Computed values

RPBE//r2SCAN+rVV10 predicts that the reaction Al* + 3 F* + 2 H2O(g) → AlF(OH)2(g) + 2 HF(g) at the added Al atom (originally bonded to 5 F) on α-AlF3(01-12) with a single AlF3 ad-unit (1.92 nm² cell) (remark: r2SCAN+rVV10 missed its lab check on which materials etch) has an energy change of the overall reaction per etched atom of 2.77 eV.

ωB97M-V//r2SCAN+rVV10 gives the etch reaction ZnF2(s) + 2 PEt3(g) → ZnF2(PEt3)2(g) of bulk crystalline ZnF2 [P42/mnm] (remark: only r2SCAN+rVV10 has a lab check's verdict) an energy change of the overall reaction per etched atom of 0.57 eV.

RPBE//r2SCAN+rVV10 gives the reaction In* + 3 F* + 2 Hacnac(g) → In vacancy + InF(acnac)2(g) + 2 HF(g) (acnac = 4-iminopent-2-en-2-olate) at a top In atom (originally bonded to 6 F) on InF3(01-12) (1.17 nm² cell) (remark: r2SCAN+rVV10 missed its lab check on which materials etch) an energy change of the overall reaction per etched atom of 2.72 eV.

ωB97M-V//r2SCAN+rVV10 predicts that the etch reaction HfF4(s) + 4 CH3COOH(g) → Hf(CH3COO)4(g) + 4 HF(g) of bulk HfF4 [C2/c] (remark: only r2SCAN+rVV10 has a lab check's verdict) has an energy change of the overall reaction per etched atom of 2.90 eV.

HSE06-D3(BJ)//r2SCAN+rVV10 gives the reaction Sn* + 4 F* + 2 Zn(C2H5)2(g) → Sn vacancy + SnF2(C2H5)2(g) + 2 ZnF(C2H5)(g) at a top Sn atom (originally bonded to 6 F) on (001) facet of SnF4 (1.65 nm² cell) (remark: r2SCAN+rVV10 missed its lab check on which materials etch) an energy change of the overall reaction per etched atom of 2.43 eV.

RPBE//r2SCAN+rVV10 gives the reaction Pb* + 2 F* + 2 PMe3(g) → Pb vacancy + PbF2(PMe3)2(g) at a top Pb atom (originally bonded to 7 F) on β-PbF2 (111) surface (1.35 nm² cell) (remark: not checked against measurements; the vacancy's form may be peculiar to r2SCAN+rVV10) an energy change of the overall reaction per etched atom of 2.16 eV.

ωB97M-V//r2SCAN+rVV10 predicts that the etch reaction ScF3(s) + 3 Hdmae(g) → Sc(dmae)3(g) + 3 HF(g) (dmae = 2-dimethylaminoethoxide) of bulk crystalline ScF3 [Pm-3m] (remark: only r2SCAN+rVV10 has a lab check's verdict) has an energy change of the overall reaction per etched atom of 3.60 eV.

r2SCAN+rVV10 gives the reaction Ni* + 2 HCOOH(g) → Ni(HCOO)2(g) + H2(g) at the added Ni atom (originally bonded to 3 Ni) on Ni(111) with an adatom (1.30 nm² cell) (remark: not checked against measurements; another spin state is close in energy) an energy change of the overall reaction per etched atom of 0.12 eV.